DFT results

tetragonal Mg-Sc-Ru compound MgSc2Ru (space group P4/mmm)
functional: MACE-MPA-0 (machine-learned potential)
remark: without LO-TO splitting
top zone-centre optical mode: 227 cm^-1

RbK4AuP2 (space group R-3m)
functional: MACE-MPA-0+D3(BJ) (machine-learned potential)
remark: without LO-TO splitting
top zone-centre optical mode: 295 cm^-1

trigonal Cd5SnS5Te (space group P3m1)
functional: DFT (r2SCAN)
remark: without LO-TO splitting
top zone-centre optical mode: 256 cm^-1

monoclinic CuSbS (space group C2/m), at 3 GPa
functional: AM05
remark: without LO-TO splitting
top zone-centre optical mode: 267 cm^-1

orthorhombic zirconium ruthenium platinum silicide (Zr2Ru3PtSi3) (space group Amm2)
functional: DFT-PBEsol
remark: without LO-TO splitting
top zone-centre optical mode: 410 cm^-1

rhombohedral magnesium thioaluminate (space group R-3m)
functional: vdW-DF3-opt2
remark: without LO-TO splitting
top zone-centre optical mode: 575 cm^-1

rhombohedral Sc2GeS4 (space group R-3m)
functional: r²SCAN+D3(BJ)
remark: without LO-TO splitting
top zone-centre optical mode: 378 cm^-1

Cu6SnWSe4S4 (space group Imm2), +2.4% biaxial strain in the (010) plane, other dimensions held
functional: PET-OMat-S (machine-learned potential)
remark: without LO-TO splitting
top zone-centre optical mode: 406 cm^-1

tetragonal Ir-Pt-Ni compound Ir2PtNi (space group I-4m2), +0.75% biaxial strain in the (001) plane
functional: hybrid DFT (HSE06)
remark: without LO-TO splitting
top zone-centre optical mode: 236 cm^-1

gamma titanium aluminide
functional: DFT (r2SCAN)
remark: without LO-TO splitting
top zone-centre optical mode: 314 cm^-1

rhombohedral potassium lanthanum sulfide (space group R-3m), -3% uniaxial strain along [1-100]
functional: PET-OMat-S (machine-learned potential)
remark: without LO-TO splitting
top zone-centre optical mode: 239 cm^-1

full-Heusler FeCo2Ge
functional: DFT (r2SCAN)
remark: without LO-TO splitting
top zone-centre optical mode: 252 cm^-1

MgCd3Hg2S6 (space group P3m1)
functional: DFT-PBEsol
remark: without LO-TO splitting
top zone-centre optical mode: 357 cm^-1

tetragonal K-Na-Mg-Bi compound KNaMg2Bi2 (space group P4mm)
functional: PET-OMat-S (machine-learned potential)
remark: without LO-TO splitting
top zone-centre optical mode: 237 cm^-1

orthorhombic barium yttrium oxide (space group Cmcm), on the lattice of BaLa2O4
functional: HSE12s
remark: without LO-TO splitting
top zone-centre optical mode: 497 cm^-1

L12 PtCu3, +1% uniaxial strain along [110]
functional: MEAM (force field)
remark: without LO-TO splitting
top zone-centre optical mode: 201 cm^-1